First-principles data

PdPt3Si4 (Cc) by rMS-RPBEl (remark: doubtful: it includes the strain energy of another functional's geometry) → energy relative to the Pm order -1.025 meV/atom
Hg4Se3S (Cc) by DFT-LDA (remark: doubtful: it includes the strain energy of another functional's geometry) → energy relative to the Pm order -7.808 meV/atom
monoclinic ZrMgK2Se3S (#12), C2/m chemical order, 44% hetero-pairs by HSE06 hybrid DFT → energy relative to the Pm order 8.188 meV/atom
triclinic TlLa2NaSe3S (#1) by optB88-vdW (remark: doubtful: it includes the strain energy of another functional's geometry) → energy relative to the Pm order 4.263 meV/atom
monoclinic Ga4TeSe3 (#8) by SCAN+rVV10 (remark: doubtful: it includes the strain energy of another functional's geometry) → energy relative to the Pm order -2.309 meV/atom
triclinic BiIn2Cu2Co2Sb (#1), P1 chemical order, 50% hetero-pairs by optPBE-vdW (remark: doubtful: it includes the strain energy of another functional's geometry) → energy relative to the Pm order -3.311 meV/atom
AlInGa2PSb3 (P1), P1 order with 83% unlike pairs by DFT (PBEsol) → energy relative to the Pm order -3.882 meV/atom
VMo3B4 (P-1) by r2SCAN-L (remark: doubtful: it includes the strain energy of another functional's geometry) → energy relative to the Pm order 5.892 meV/atom
monoclinic Pd2Ba2SeS3 (#5) by DFT (PBEsol) → energy relative to the Pm order -1.919 meV/atom
orthorhombic SnAl2GaRhSc3Ge (#44) by r2SCAN+rVV10 (remark: doubtful: it includes the strain energy of another functional's geometry) → energy relative to the Pm order 6.023 meV/atom
triclinic PdNiPt2Zr4 (#1), P1 chemical order, 67% hetero-pairs by HSE06 hybrid DFT (remark: doubtful: it includes the strain energy of another functional's geometry) → energy relative to the Pm order -2.397 meV/atom
Li2C2N2SeS (P1), P1 order with 56% unlike pairs by DFT-LDA (remark: doubtful: it includes the strain energy of another functional's geometry) → energy relative to the Pm order -0.300 meV/atom
Zn2SSe (Cmc21) by PBEsol+D3(BJ) (remark: doubtful: it includes the strain energy of another functional's geometry) → energy relative to the Pm order 2.101 meV/atom
triclinic Mo2Se3Te (#2), P-1 chemical order, 46% hetero-pairs by BEEF-vdW (remark: doubtful: it includes the strain energy of another functional's geometry) → energy relative to the Pm order 35.76 meV/atom
monoclinic Pt2S3Te (#12) by PET-OMAD-S (machine-learned potential) (remark: doubtful: it includes the strain energy of another functional's geometry) → energy relative to the Pm order -4.766 meV/atom
monoclinic GaIn3TeSe2S (#8), Cm chemical order, 50% hetero-pairs by r2SCANh (remark: doubtful: it includes the strain energy of another functional's geometry) → energy relative to the Pm order 6.091 meV/atom
monoclinic AgCuY2Se4 (#12), C2/m chemical order, 0% hetero-pairs by MACE-MPA-0 (machine-learned potential) → energy relative to the Pm order 5.977 meV/atom
Au2InSb (P21/m), P21/m order with 60% unlike pairs by PET-OMat-S (machine-learned potential) → energy relative to the Pm order 1.407 meV/atom
monoclinic Pb3GeSe4 (#12) by N12 (remark: doubtful: it includes the strain energy of another functional's geometry) → energy relative to the Pm order -6.247 meV/atom
SrCa3SiGe (Pmc21) by HSE06 hybrid DFT (remark: doubtful: it includes the strain energy of another functional's geometry) → energy relative to the Pm order 0.454 meV/atom
triclinic In2TlCsICl3 (#1), P1 chemical order, 45% hetero-pairs by r2SCAN meta-GGA → energy relative to the Pm order -25.74 meV/atom
monoclinic Bi4SeSTe4 (#12), C2/m chemical order, 67% hetero-pairs by PET-MAD-S 1.6+D3(BJ) (machine-learned potential) → energy relative to the Pm order -0.003 meV/atom
monoclinic Pd2Cs4Te3Se (#12), Cm chemical order, 0% hetero-pairs by AM05 (remark: doubtful: it includes the strain energy of another functional's geometry) → energy relative to the Pm order 1.719 meV/atom
monoclinic Cd3PbS4 (#8) by PBEsol+D3(BJ) (remark: doubtful: it includes the strain energy of another functional's geometry) → energy relative to the Pm order -4.087 meV/atom